Calculated properties

Compound, Space group, Case, Method, Remark, Result
magnesia (MgO), -, "O-site C (C(O)), in the q = -2 charge state", r²SCAN, -, direction-independent on-site spring constant k of carbon 23.0 eV/Å²
"Zn and Ge co-doped wurtzite AlN (25% and 25% of cation sites, respectively)", -, "zero pressure, one Al24Zn12Ge12N48 SQS", r²SCAN, -, "longitudinal bulk acoustic wave velocity along the c axis, open circuit 9.06 km/s"
anatase TiO2 with 1 Te for Ti in 8 formula units, -, "stress-free, space group Cm, the ideal anatase cell's axes a ≤ b", r²SCAN+rVV10, not checked against measurements; functionals disagree on whether it's polar; includes local shifts around the defects, average a-axis polar displacement of titanium atoms 0.000 Å; polar displacement parallel to b averaged over titanium sites 0.038 Å; average Ti polar off-centering along c 0.003 Å
post-reactive complex in the gas-phase reaction of Pt(CH2CHCH2)2 with HCOOH to give Pt(CH2CHCH2)(HCOO) and CH3CHCH2, -, singlet state, PW6B95-D3(BJ)//ωB97X-D3(BJ), not checked against measurements, ΔH_298 with respect to the isolated reactants -54.2 kJ/mol
CH2CHCH2/NiSi2(111) adlayer system with Si termination, -, simulation cell of 1.15 nm² in the surface plane, optB88-vdW//rev-vdW-DF2, "not checked against measurements; the surface itself rearranges; a forced packing, past saturation", "adlayer formation energy per adsorbate at 8.7/nm², with gaseous CH4 and H2 as reference states 3.18 eV; adlayer formation energy per adsorbate at 9.5/nm², with gaseous CH4 and H2 as reference states 3.61 eV"
quartz (silicon dioxide), P3221, "Na-C pair (Na(i)–C(O)), charge -1, atom: Na with 5 O at 2.14 to 2.61 Å and 1 Si at 2.74 Å, part of the defect", PBEsol ΔSCF on r²SCAN geometries, "such values missed their lab check, which had only other elements", Na 1s core-level binding energy shift relative to interstitial Na in charge state +1 -2.54 eV
"bilayer HfSe2 (antiparallel, midway between AbC AcB and AbC BaC)", -, "site letters run upward, cations lowercase and anions uppercase, doped between two symmetric gate electrodes, Fermi statistics at 300 K, nuclei fixed", rev-vdW-DF2, not checked against measurements, electronic free energy relative to AbC AcB stacking with 3×10¹³ holes per cm² 12.80 meV per unit cell; electronic free energy relative to AbC AcB stacking with 1×10¹³ holes per cm² 13.07 meV per unit cell; electronic free energy relative to AbC AcB stacking with 0.3×10¹³ holes per cm² 13.09 meV per unit cell; electronic free energy relative to AbC AcB stacking with no carriers 13.10 meV per unit cell; electronic free energy relative to AbC AcB stacking with 0.3×10¹³ electrons per cm² 13.13 meV per unit cell; electronic free energy relative to AbC AcB stacking with 1×10¹³ electrons per cm² 13.13 meV per unit cell
one Ru atom on free-standing monolayer 1H-MoTe2 with one Te vacancy in the upper face, -, at the transition state for passing through, r²SCAN+rVV10, -, height above the mid-plane of the sheet -2.52 Å; Bader partial charge of ruthenium -0.20 e; Hirshfeld moment on Ru 0.55 μB; total magnetic moment 0 μB; d_min(Ru–Te) 2.45 Å; d_min(Ru–Mo) 2.62 Å